HSE predicts that C migration by the interstitial mechanism in ZrSiO4 (space group I41/amd) (path: the lowest for long-range travel along one line, charge +4) (remark: not checked against measurements) has a migration barrier of 2.10 eV.